First-principles data

Calculations on single Si atom on free-standing 1L h-BN with a four-atom vacancy of one B plus its three first neighbours with r²SCAN+rVV10 (remark: r2SCAN+rVV10 missed the one such barrier measured; bonds of the sheet break open) yield a relative energy ΔE at the permeation TS (vs. free atom) of -1.21 eV and an energy relative to an adatom on the pristine sheet, at the transition state for passing through of -0.47 eV.